First-principles data

When cubic AsRu<sub>3</sub> (Pm-3n) (same cell size and shape as Fe<sub>3</sub>As) is calculated with PBEsol+SOC, the density of electronic states g(E) within roughly 0.2 eV on either side of the Fermi level is 1.140 states/eV per atom.

When tetragonal InMgSbSn (P4mm) (uniaxial [001] strain of +0.75%) is calculated with r2SCAN-L (remark: doubtful), the density of electronic states g(E) within roughly 0.2 eV on either side of the Fermi level is 0.386 states/eV per atom and the mean Fermi speed is 8.946 10⁵ m/s.